DFT results

Q: What does HSEsol give for CuMg7Hg23BS32 [Cm]?
A: The formation energy is -0.5 eV/atom.